cubic GaSb, Va_Sb center, charge -1, atom: Sb with 4 Ga at 2.64 to 2.70 Å, 4.3 Å from the defect by HSE06 ΔSCF on r²SCAN geometries (remark: such values missed their lab check, which had only other elements; metastable, as the same atoms form a lower defect; one k-point can split like atoms by about 0.3 eV) -> Sb 3d core-level binding energy shift from the defect-free crystal -0.35 eV
diamond-cubic Ge [Fd-3m], In_Ge-Sb_Ge, at the measured lattice, charge 0, atom: Sb with 3 Ge at 2.60 Å and 1 In at 2.74 Å, part of the defect by r²SCAN ΔSCF (remark: such values missed their lab check, which had only other elements; one k-point can split like atoms by about 0.3 eV; less sure, as charge may have moved towards the hole) -> Sb 3d core-level binding energy shift relative to substitutional Sb on the Ge site in charge state +1 -0.55 eV, final-state contribution to the Sb 3d core-level shift relative to Sb on the Ge site in charge state +1 0.02 eV